First-principles data

[PET-OMat-S (machine-learned potential)] θ-tantalum nitride(112̄0) slab, 4.4 Å thin film: γ_surf = 2.59 J/m^2
[DFT (LDA)] orthorhombic zinc silicon nitride(010) slab in Pna2₁, 15.6 Å thin film (remark: doubtful: it includes the strain energy of another functional's geometry): γ_surf = 2.57 J/m^2
[PET-OMat-S (machine-learned potential)] Ni₂In₃(0001) slab in P3̄m1, 10.7 Å thin film: γ_surf = 0.94 J/m^2
[DFT (LDA)] Cd₂ZnSSe₂(100) slab in I4̄m2, 10.5 Å thin film (remark: doubtful: it includes the strain energy of another functional's geometry): γ_surf = 0.49 J/m^2
[vdW-DF-C09] ordered Hf₀.₅Zr₀.₅As₂(100) slab in Pmn2₁, 3.7 Å thin film (remark: doubtful: it includes the strain energy of another functional's geometry): γ_surf = 1.22 J/m^2
[PET-MAD-S 1.6 (machine-learned potential)] ordered Mg₀.₅Cd₀.₅Se₀.₇₅Te₀.₂₅(112̄0) slab in P3m1, 11.0 Å thin film: γ_surf = 0.35 J/m^2
[MACE-MPA-0 (machine-learned potential)] ordered Sn₀.₅Si₀.₅O₂(110) slab in C222₁, 15.3 Å thin film: γ_surf = 0.48 J/m^2
[DFT (LDA)] rock-salt HfC in Fm-3m, (001) surface, 4.7 Å film (remark: doubtful: it includes the strain energy of another functional's geometry): γ_surf = 2.24 J/m^2; vs lab value: HfC (phase not stated): mean surface energy = 2.13 J/m² (1723 K, multiphase equilibrium)
[DFT-PBEsol] θ-alumina(001) slab in C2/m, 21.9 Å thin film: γ_surf = 1.67 J/m^2; vs lab value: Al2O3 (phase not stated): mean surface energy = 0.905 J/m² (face)
[DFT-PBEsol] scotlandite (lead sulfite), (010) facet, 10.6 Å thin film: γ_surf = 0.35 J/m^2
[DFT-PBEsol] IrPd₂NiGe₂(100) slab in P4/nmm, 5.6 Å thin film: γ_surf = 1.65 J/m^2
[PET-OMAD-S (machine-learned potential)] Ga₂NAs(112̄0) slab in P3m1, 5.4 Å thin film: γ_surf = 0.39 J/m^2
[CHGNet 0.3.0 (machine-learned potential)] Ta₃Ge₅Si(001) slab in C2, 20.3 Å thin film: γ_surf = 0.74 J/m^2
[MACE-MPA-0 (machine-learned potential)] Al₂Ti(111) slab in Fm3̄m, 10.7 Å thin film (remark: doubtful: the cells may differ in a second way, such as a distortion that only some of them made, so their differences needn't come from the stated change): γ_surf = 0.47 J/m^2
[DFT (LDA)] CrB-type calcium monosilicide(100) slab in Cmcm, 11.2 Å thin film (remark: doubtful: it includes the strain energy of another functional's geometry): γ_surf = 1.20 J/m^2
[SevenNet-0 (machine-learned potential)] barium disilicide(112̄0) slab in P6/mmm, 6.2 Å thin film: γ_surf = 0.37 J/m^2
[DFT (r2SCAN)] B2 ruthenium aluminide(110) slab in Pm3̄m, 12.6 Å thin film: γ_surf = 2.48 J/m^2
[PET-OMat-S (machine-learned potential)] CuPt-ordered InGaAs2 in R3m, (11-20) surface, 10.4 Å film: γ_surf = 0.45 J/m^2
[BKS (force field)] stishovite (silica), (100) facet, 14.7 Å thin film: γ_surf = 3.05 J/m^2; vs lab value: SiO2 (amorphous): mean surface energy = 0.26 J/m² (296 K, total surface energy (enthalpy), heat of solution)
[DFT (r2SCAN)] TaVO₅(010) slab in P2₁/m, 5.6 Å thin film: γ_surf = 0.61 J/m^2
[MACE-MPA-0 (machine-learned potential)] ordered AlP₀.₅As₀.₅(112̄0) slab in P3m1, 15.7 Å thin film: γ_surf = 0.64 J/m^2
[EAM (force field)] CoCu in C2/m, (100) surface, 12.1 Å film: γ_surf = 1.71 J/m^2
[PBE+D3(BJ)] cesium lead bromide(010) slab in Pnma, 9.0 Å thin film (remark: doubtful: it includes the strain energy of another functional's geometry): γ_surf = 0.28 J/m^2
[DFT-PBE] HfO2 in Pca21, (100) surface, 10.5 Å film (remark: doubtful: the cells may differ in a second way, such as a distortion that only some of them made, so their differences needn't come from the stated change): γ_surf = 1.25 J/m^2
[PET-OMAD-S (machine-learned potential)] Sc₂GaN₃(110) slab in I4/mmm, 4.4 Å thin film: γ_surf = 1.09 J/m^2
[RPBE] rock-salt lithium iodide(110) slab, 4.2 Å thin film (remark: doubtful: it includes the strain energy of another functional's geometry): γ_surf = 0.03 J/m^2
[DFT (LDA)] ordered In₀.₅Ga₀.₅S₀.₅Te₀.₅(100) slab in Pmn2₁, 6.1 Å thin film (remark: doubtful: it includes the strain energy of another functional's geometry): γ_surf = 0.63 J/m^2
[DFT (r2SCAN)] zinc-blende GaN in F-43m, (110) surface, 9.5 Å film (remark: doubtful: it includes the strain energy of another functional's geometry): γ_surf = 2.16 J/m^2
[PBE+D3(BJ)] ordered GaP₀.₅As₀.₅(112̄0) slab in P3m1, 7.8 Å thin film: γ_surf = 0.79 J/m^2
[DFT (LDA)] FeB-type hafnium monosilicide(100) slab, 3.4 Å thin film (remark: doubtful: it includes the strain energy of another functional's geometry): γ_surf = 2.84 J/m^2
[DFT (r2SCAN)] beta-silicon nitride(0001) slab, 5.8 Å thin film (remark: doubtful: it includes the strain energy of another functional's geometry): γ_surf = 2.94 J/m^2; vs lab value: Si3N4 (phase not stated): mean surface energy = 1.8 J/m² (clean powder surface)
[rigid-ion Morse (force field)] Zn₂Ti₃O₈(0001) slab in R3̄m, 14.1 Å thin film: γ_surf = 0.69 J/m^2